orthorhombic CoB (space group Cmcm, no. 63) / HISS / calculated E<sub>g</sub>: 0.00 eV; vs expt.: CoB (Pnma): band gap 0 eV (a metal, no gap)
VWSe3Te (space group P3m1) / PBEsol+DMFT / calculated E<sub>g</sub>: 0.00 eV
monoclinic Zn<sub>3</sub>PCl<sub>2</sub>I (space group Pm, no. 6) / HSE06 hybrid DFT / calculated E<sub>g</sub>: 2.84 eV
monoclinic Nb<sub>2</sub>Ta<sub>2</sub>Ti (space group C2/m, no. 12) / HSE06 hybrid DFT / calculated E<sub>g</sub>: 0.00 eV
rhombohedral ordered Hg<sub>0.4</sub>Zn<sub>0.6</sub>S (space group R3m, no. 160), +1% uniaxial deformation along [11-20] / HSE06 hybrid DFT / calculated E<sub>g</sub>: 1.56 eV
BaNbSbO6 (space group Cm) / evGW0@r2SCAN / calculated E<sub>g</sub>: 5.43 eV
hexagonal Zn<sub>3</sub>YSb<sub>3</sub> (space group P6<sub>3</sub>/mmc, no. 194) / HSE06 hybrid DFT / calculated E<sub>g</sub>: 0.36 eV
orthorhombic GaY<sub>3</sub>Se<sub>2</sub> (space group Immm, no. 71) / DFT-LDA / calculated E<sub>g</sub>: 0.00 eV